Computed values

formula & symmetry & system & functional & remark & defect formation energy [eV] \\
\hline
Nb$_6$CP$_2$ & C2/m & neutral vacant Nb site (15-fold site), 27-site supercell, all Δμ = 0 relative to the elemental phases & optB88-vdW & doubtful: it includes the strain energy of another functional's geometry & 2.6 \\